{"compound": "gas-phase ligand exchange between MoOF4 and AlCl3 to form MoOClF3 and AlCl2F", "method": "r2SCAN-D4//ωB97X-D3(BJ)", "remark": "not checked against measurements", "heat of reaction ΔH at 298 K [kJ/mol]": -4.0}
{"compound": "the gas-phase reaction Al(C2H5)2(acac) → Al(C2H5)2 + acac", "system": "acac: acetylacetonate", "method": "PBE0-D3(BJ)", "remark": "not checked against measurements", "ΔH_rxn at 298 K [kJ/mol]": 559.2, "reaction entropy at 298 K and 1 bar [J/(mol K)]": 227}
{"compound": "gas-phase reaction MoOCl2 → MoOCl + Cl", "method": "ωB97M-V//PBE0-D3(BJ)", "ΔH_rxn at 298 K [kJ/mol]": 429.5}
{"compound": "the gas-phase reaction BiH2(iBu) → BiH + isobutane", "method": "ωB97M-V//PBE0-D3(BJ)", "remark": "not checked against measurements; spin-orbit coupling is treated only roughly", "heat of reaction at 298 K (ΔH, negative if exothermic) [kJ/mol]": -27.3, "ΔG_rxn at 298 K and 1 bar [kJ/mol]": -64, "ΔG_rxn at 500 K and 1 bar [kJ/mol]": -90, "ΔG_rxn at 700 K and 1 bar [kJ/mol]": -115}
{"compound": "gas-phase reaction Al(CH3O)I2 → AlHI2 + HCHO", "method": "ωB97M-V//PBE0-D3(BJ)", "remark": "not checked against measurements", "ΔH_rxn at 298 K [kJ/mol]": 215.2}
{"compound": "the gas-phase ligand exchange In(CH3)3 + SiH3N(CH3)2 → In(N(CH3)2)(CH3)2 + SiH3CH3", "method": "PBE0-D3(BJ)//ωB97X-D3(BJ)", "remark": "not checked against measurements", "heat of reaction ΔH at 298 K [kJ/mol]": 3.0}
{"compound": "gas-phase formation of TiF3I and HF from TiF4 and HI by protonolysis", "method": "PW6B95-D3(BJ)//ωB97X-D3(BJ)", "remark": "the same calculation in ωB97M-V missed its lab check on transition metals' reaction enthalpies", "heat of reaction ΔH at 298 K [kJ/mol]": 38.3}
{"compound": "gas-phase ligand exchange between ZnCl2 and Al(CH3)3 to form Zn(CH3)Cl and Al(CH3)2Cl", "method": "r2SCAN-D4//ωB97X-D3(BJ)", "remark": "not checked against measurements", "heat of reaction ΔH at 298 K [kJ/mol]": -52.9}
{"compound": "gas-phase reaction MoI4 + H2 → MoHI3 + HI", "method": "CCSD(T)//PBE0-D3(BJ)", "remark": "not checked against measurements", "heat of reaction at 298 K (ΔH, negative if exothermic) [kJ/mol]": 119.8}
{"compound": "the gas-phase reaction Si3H8 → Si(SiH3)2 + H2", "method": "PBE0-D3(BJ)", "heat of reaction at 298 K (ΔH, negative if exothermic) [kJ/mol]": 236.8, "reaction entropy at 298 K and 1 bar [J/(mol K)]": 127}
{"compound": "reaction of MoO2Cl2 with SiH2Cl2 to form MoO2(SiHCl2)Cl and HCl in the gas phase", "method": "PW6B95-D3(BJ)//ωB97X-D3(BJ)", "remark": "not checked against measurements; a species has a lower, rearranged form", "heat of reaction ΔH at 298 K [kJ/mol]": 112.3}
{"compound": "gas-phase reaction CH3C(CH2)NC(CH3)NCCH2 → CH3C(NH)NCCH2 + CH2CCH2", "method": "PBE0-D3(BJ)", "remark": "not checked against measurements", "ΔH_rxn at 298 K [kJ/mol]": 149.6, "reaction entropy at 298 K and 1 bar [J/(mol K)]": 164}
{"compound": "gas-phase reaction CH2NH → CHNH + H", "method": "optB88-vdW//PBE0-D3(BJ)", "remark": "not checked against measurements", "ΔH_rxn at 298 K [kJ/mol]": 387.8}
{"compound": "gas-phase ligand exchange Rh(cod)Cp + Al(CH3)3 → Rh(CH3)(cod) + Al(CH3)2Cp", "system": "cod: 1,5-cyclooctadiene", "method": "ωB97M-V//ωB97X-D3(BJ)", "remark": "not checked against measurements", "heat of reaction ΔH at 298 K [kJ/mol]": 154.6, "reaction free energy ΔG at 100 °C and 1 bar [kJ/mol]": 146.3, "reaction free energy ΔG at 200 °C and 1 bar [kJ/mol]": 143.7, "reaction free energy ΔG at 300 °C and 1 bar [kJ/mol]": 140.9, "reaction free energy ΔG at 400 °C and 1 bar [kJ/mol]": 138.0}
{"compound": "insertion NiCl2(g) + SiH2(g) → Ni(SiH2Cl)Cl(g)", "method": "CCSD(T)//ωB97X-D3(BJ)", "remark": "the same calculation in ωB97M-V missed its lab check on transition metals' reaction enthalpies; a large T1 diagnostic; a species has a lower, rearranged form; the bond is only partly broken in the product", "heat of reaction ΔH at 298 K [kJ/mol]": -250.7}
{"compound": "insertion MoO2F2(g) + SiCl2(g) → MoO2(SiCl2F)F(g)", "method": "ωB97M-V//ωB97X-D3(BJ)", "remark": "this method missed its lab check on transition metals' reaction enthalpies; a species has a lower, rearranged form", "heat of reaction ΔH at 298 K [kJ/mol]": -152.3, "reaction free energy ΔG at 100 °C and 1 bar [kJ/mol]": -92.1, "reaction free energy ΔG at 200 °C and 1 bar [kJ/mol]": -74.8, "reaction free energy ΔG at 300 °C and 1 bar [kJ/mol]": -57.6, "reaction free energy ΔG at 400 °C and 1 bar [kJ/mol]": -40.3}
{"compound": "the gas-phase oxidative addition Mo(CO)5 + SiH2Cl2 → Mo(SiH2Cl)Cl(CO)5", "method": "ωB97M-V//ωB97X-D3(BJ)", "remark": "this method missed its lab check on transition metals' reaction enthalpies", "heat of reaction ΔH at 298 K [kJ/mol]": -17.4, "reaction free energy ΔG at 100 °C and 1 bar [kJ/mol]": 44.0, "reaction free energy ΔG at 200 °C and 1 bar [kJ/mol]": 61.0, "reaction free energy ΔG at 300 °C and 1 bar [kJ/mol]": 77.7, "reaction free energy ΔG at 400 °C and 1 bar [kJ/mol]": 94.4}
{"compound": "gas-phase reaction GeMe3(vinyl) → GeHMe3 + C2H2", "method": "CCSD(T)//PBE0-D3(BJ)", "remark": "not checked against measurements", "heat of reaction at 298 K (ΔH, negative if exothermic) [kJ/mol]": 163.1}
{"compound": "gas-phase reaction SiPh(OMe)3 + HF → SiPhF(OMe)2 + MeOH", "method": "ωB97M-V//PBE0-D3(BJ)", "remark": "not checked against measurements", "heat of reaction at 298 K (ΔH, negative if exothermic) [kJ/mol]": -38.0, "ΔG_rxn at 298 K and 1 bar [kJ/mol]": -47, "ΔG_rxn at 500 K and 1 bar [kJ/mol]": -54, "ΔG_rxn at 700 K and 1 bar [kJ/mol]": -60}
{"compound": "the gas-phase reaction Mg(OMe)2 → MgH(OMe) + HCHO", "method": "r2SCAN-D4//PBE0-D3(BJ)", "remark": "not checked against measurements", "heat of reaction at 298 K (ΔH, negative if exothermic) [kJ/mol]": 198.7}
{"compound": "gas-phase reaction Al(CH3)F2 → Al(CH3)F + F", "method": "r2SCAN-D4//PBE0-D3(BJ)", "remark": "not checked against measurements", "ΔH_rxn at 298 K [kJ/mol]": 646.7}
{"compound": "gas-phase reaction InEt3 + H2O → InEt2(OH) + C2H6", "method": "r2SCAN-D4//PBE0-D3(BJ)", "remark": "not checked against measurements", "heat of reaction at 298 K (ΔH, negative if exothermic) [kJ/mol]": -88.4}
{"compound": "gas-phase reaction AlCl2F → AlCl2 + F", "method": "optB88-vdW//PBE0-D3(BJ)", "remark": "not checked against measurements", "ΔH_rxn at 298 K [kJ/mol]": 637.3}
{"compound": "the gas-phase reaction SiCl3(NHiPr) → SiHCl3 + HN=CMe2", "method": "ωB97M(2)//PBE0-D3(BJ)", "remark": "not checked against measurements", "heat of reaction at 298 K (ΔH, negative if exothermic) [kJ/mol]": 157.8}